{"formula": "CaSnF6", "sg": "Fm-3m, cubic", "case": "hole trapped by its own lattice distortion", "xc": "r²SCAN", "trapping energy [eV]": 1.73, "level above valence band [eV]": 4.13, "distortion energy [eV]": 2.40, "hopping barrier [eV]": 0.46}